Compound; System; Functional; Remark; Quadrupole coupling C_Q of ¹⁷O [MHz]
low-density non-crystalline InGaZnO4 (mass density 5.24 g/cm³); "O atom (bonded to 2 In, 1 Ga and 1 Zn; 2.84 Å from the defect) at an O vacancy (charge 0; the missing O was bonded to 2 Ga and 1 Zn; nearest metals Zn at 1.5 Å, Ga at 1.5 Å, Ga at 2.6 Å, In at 3.3 Å and In at 3.8 Å)"; HSE06 on r²SCAN geometries; "such values missed their lab check; a learned potential made the glass; includes a lasting rearrangement of the glass"; -1.99
amorphous mixed oxide of indium, gallium and zinc in the atomic proportions 10:1:1; O atom (bonded to 2 In and 1 Ga at 1.84 to 2.13 Å), defect-free, quenched sample 1; LAK on r²SCAN geometries; "such values missed their lab check; a learned potential made the glass"; 2.96
amorphous mixed oxide of indium, gallium and zinc in the atomic proportions 4:2:3; "O atom (bonded to 1 In and 2 Ga; 2.80 Å from the defect) at interstitial H (charge -1; as H on metal; nearest metals In at 1.8 Å, Ga at 2.3 Å, Ga at 2.7 Å, Zn at 2.8 Å and Zn at 3.0 Å)"; HSE06 on r²SCAN geometries; "such values missed their lab check; a learned potential made the glass; usually not the lowest form at this charge"; 4.96
amorphous mixed oxide of indium, gallium and zinc in the atomic proportions 2:1:1; O atom (bonded to 3 In and 1 Ga at 2.07 to 2.21 Å), defect-free, quenched sample 4; LAK on r²SCAN geometries; "such values missed their lab check; a learned potential made the glass"; 2.71
amorphous mixed oxide of indium, gallium and zinc in the atomic proportions 1:1:2; "O atom (bonded to 1 Ga and 2 Zn; 3.71 Å from the defect) at interstitial H (charge +1; as a hydroxyl; nearest metals Ga at 2.3 Å, Zn at 2.4 Å, Zn at 2.5 Å, Zn at 2.6 Å and In at 3.1 Å)"; LAK on r²SCAN geometries; "such values missed their lab check; a learned potential made the glass"; 4.77